At the r2SCAN+rVV10 level, Bi_S (site 5 of 5) in Mo4S5Se3 (space group P3m1, no. 156) (substituted fraction x = 1/15) (remark: doubtful: the moment doesn't fit the electron count, so bands are partly filled on this k-mesh) shows a calculated maximum bandgap in the neighbourhood of the Fermi energy of 0.484 eV and a calculated electronic gap between occupied and empty levels of 0.000 eV.